Crystal & Space group & Case & Theory & Strain energy [meV/atom] & Average of the two in-plane principal stresses (tension taken as positive) [GPa] \\
\hline
Al$_{5}$As$_{2}$P$_{3}$ & R3m & (0001) biaxial strain, ε = +1.5% & LDA & 5.159 & 2.598 \\